We ran PET-OMat-S (machine-learned potential) on TaRuRhCo [Pmmm] and found that its G_VRH is 125.5 GPa, its VRH-averaged elastic modulus E is 321.5 GPa, its Poisson's ratio (Hill) is 0.281, its longitudinal sound velocity vl (polycrystalline) is 5.577 km s⁻¹, its polycrystalline transverse sound velocity is 3.078 km s⁻¹ and its elastic Debye temperature θD is 424.6 K.
When SnSSe [P-3m1] is calculated with DFT (LDA), the G_VRH is 23.31 GPa, the VRH-averaged elastic modulus E is 58.54 GPa, the elastic constant C11 is 126.2 GPa, the elastic constant C12 is 35.23 GPa and the elastic constant C13 is 21.19 GPa.